Computed values

compound & system & method & remark & mean ICOHP in the starting surface of the copper–copper back bonds that remain intact, surface Cu subsequently bonded to 1 added Br [eV] & ⟨ICOHP⟩ of intact Cu–Cu backbonds, after modification, surface Cu with 1 added Br [eV] \\
\hline
Br-adsorbed Cu(110) (θ = 8.4 Br/nm², initially adsorbate-free surface) & cell area 0.72 nm² & r²SCAN+rVV10 & from a provisional projection & -0.93 & -0.80 \\